Simulation summary

compound & symmetry & system & method & remark & E$_{vac}$ − E$_{F}$ [eV] \\
\hline
Sr$_{5}$O$_{4}$(1 0 0) & I4/m, tetragonal & 8.2 Å slab & r2SCAN+D3(BJ)-ATM & doubtful & 1.74 \\
V$_{5}$Ru$_{2}$(1 0 0) & C2/m, monoclinic & 9.3 Å slab & r2SCAN+SOC & - & 3.99 \\
Y$_{4}$Au$_{3}$Zn(1 1 0) & P4/mmm, tetragonal & 5.0 Å slab & HSE12s & - & 3.41 \\
GeSeTe & C2/m & sheet, 2 layers & HSE06+D3(BJ) & - & 4.67 \\
CrAl$_{3}$(0001) & P6$_{3}$/mmc, hexagonal & 9.1 Å slab & TM & - & 4.46 \\
V3Al & Cmmm & (010) surface, 6.4 Å film & DFT (PBEsol) & - & 4.74 \\
SnGe$_{3}$(11-20) & R-3, rhombohedral & 10.3 Å slab & r2SCAN+rVV10 & - & 4.71 \\
CaCu$_{2}$Zn$_{2}$(1 0 0) & I4/mmm, tetragonal & 4.1 Å slab & r2SCAN meta-GGA & - & 3.57 \\
FeCu$_{2}$Al$_{4}$(1 0 1) & I4/mmm, tetragonal & 3.8 Å slab & r2SCAN+rVV10 & - & 4.55 \\
Mg$_{5}$ZnGa$_{4}$(1 1 0) & P4/mmm, tetragonal & 9.3 Å slab & DFT-LDA & doubtful: the cells may differ in a second way, such as a distortion that only some of them made, so their differences needn't come from the stated change & 4.01 \\
Sc$_{3}$CoGa$_{3}$Sn$_{2}$(10-10) & P-62m, hexagonal & 12.0 Å slab & r2SCAN meta-GGA & - & 3.86 \\
HfZr$_{4}$N(1 1 0) & P-1, triclinic & 7.4 Å slab & DFT (PBEsol) & - & 3.57 \\
Fe$_{3}$Al$_{2}$B$_{2}$(1 1 0) & Cmmm, orthorhombic & 5.7 Å slab & HSE06 hybrid DFT & doubtful & 4.55 \\
SrPdIn(0 0 1) & Pnma, orthorhombic & 12.7 Å slab & HSE06 hybrid DFT & - & 2.60 \\
Bi$_{3}$AsTe$_{3}$(0 1 0) & P2$_{1}$/m, monoclinic & 10.8 Å slab & r2SCAN meta-GGA & - & 4.59 \\
RhNi$_{3}$(1 0 0) & I4/mmm, tetragonal & 3.5 Å slab & HSEsol & - & 4.65 \\
Pt$_{3}$Cu$_{4}$(11-20) & R3m, rhombohedral & 5.3 Å slab & HISS & - & 4.91 \\
L12 TiAl$_{3}$(1 1 1) & - & 11.4 Å slab & BLYP & - & 4.00 \\
ZrAgAl & Cmcm & (100) surface, 9.3 Å film & DFT (PBEsol) & - & 3.66 \\
LaPdCd(10-10) & P-62m, hexagonal & 19.8 Å slab & DFT (PBEsol) & - & 3.00 \\
ReSeTe & F-43m & (110) surface, 9.0 Å film & HSE06 hybrid DFT & - & 5.05 \\
MgY2Ag & P4/mmm & (110) surface, 7.8 Å film & HISS & - & 3.54 \\
Y5SiSe5 & C2/m & (100) surface, 18.2 Å film & HSE06 hybrid DFT & - & 3.22 \\
Co$_{3}$CuAl$_{4}$(1 1 0) & P4/mmm, tetragonal & 4.0 Å slab & BEEF-vdW & - & 4.91 \\
Sr$_{4}$Cu$_{2}$Al$_{3}$(0 1 0) & C2/m, monoclinic & 8.0 Å slab & HSE06 hybrid DFT & - & 2.50 \\
ScZr$_{3}$In$_{3}$ & - & (0001) slab, around 12 Å in thickness, indices relative to the ordered structure's axes, outermost In exchanged for Cd & r2SCAN meta-GGA & - & 3.99 \\
Ti$_{3}$B$_{3}$N(0 0 1) & Cmcm, orthorhombic & 4.5 Å slab & r2SCAN meta-GGA & - & 3.80 \\
Ti$_{2}$Au$_{2}$C(10-11) & R-3m, rhombohedral & 7.9 Å slab & HSE06 hybrid DFT & - & 3.70 \\
Ca$_{2}$YAg(1 1 0) & P4mm, tetragonal & 5.2 Å slab & DFT (PBEsol) & - & 2.89 \\
HfIrIn(10-10) & P-62m, hexagonal & 22.1 Å slab & HSEsol & - & 4.31 \\
Sc$_{5}$SeS$_{5}$(1 0 0) & C2/m, monoclinic & 5.5 Å slab & DFT (PBEsol) & - & 3.59 \\
CrIrNi & - & (010) slab, around 8 Å in thickness, indices relative to the ordered structure's axes, outermost Cr exchanged for Mn & MS1 & doubtful & 5.00 \\